Simulation summary

crystal & symmetry & system & method & remark & result \\
\hline
Al2S3 & Cc & on the lattice of Ga2S3 & r2SCAN+rVV10 & - & directionally averaged hole effective mass (harmonic mean) 1.418 mₑ \\
barium lead zirconium oxide (BaPbZr$_{2}$O$_{6}$) & Pmm2 & -0.8% uniaxial strain along [001] & PBEsol & doubtful & directionally averaged hole effective mass (harmonic mean) 1.661 mₑ \\
rubidium tantalum niobium oxide (Rb$_{3}$TaNb$_{2}$O$_{9}$) & Cm & - & PBEsol & doubtful & directionally averaged hole effective mass (harmonic mean) 1.746 mₑ \\
GeSc2Se2Te2 & I-4m2 & - & r2SCAN & - & directionally averaged hole effective mass (harmonic mean) 0.408 mₑ \\
indium aluminum oxide (InAlO$_{3}$) & R32 & +0.75% uniaxial strain along [1-100] & LDA & doubtful & directionally averaged hole effective mass (harmonic mean) 1.652 mₑ \\
WMoSe$_{3}$Te & - & 2D form, -0.75% uniaxial strain in its plane, at right angles to a shortest lattice vector & PBE & - & directionally averaged hole effective mass (harmonic mean) 0.579 mₑ; strain-induced change in total energy 0.664 meV/atom; σ$_{2D}$ (uniaxial, tensile positive) -0.772 N/m \\
Ga2AsP & Cm & +1% uniaxial strain along [001] & revPBE+D3 & - & directionally averaged hole effective mass (harmonic mean) 0.194 mₑ \\
yttrium gallium oxide (YGaO$_{3}$) & R32 & - & PBE & doubtful & directionally averaged hole effective mass (harmonic mean) 2.057 mₑ \\
hafnium tin oxide (Hf$_{4}$SnO$_{10}$) & C2/m & - & PBEsol & doubtful & directionally averaged hole effective mass (harmonic mean) 0.860 mₑ \\
α-Sr$_{3}$P$_{2}$O$_{8}$ & - & - & LAK & - & directionally averaged hole effective mass (harmonic mean) 2.152 mₑ \\
W$_{4}$Se$_{7}$Te & Cm & - & TASK & - & directionally averaged hole effective mass (harmonic mean) 0.786 mₑ \\
K2ZnO2 & Immm & - & PBEsol & doubtful & directionally averaged hole effective mass (harmonic mean) 1.728 mₑ \\